Q: What does HSE06 give for Pb2IBrF2 [No. 99]?
A: The calculated band-gap energy is 3.0 eV.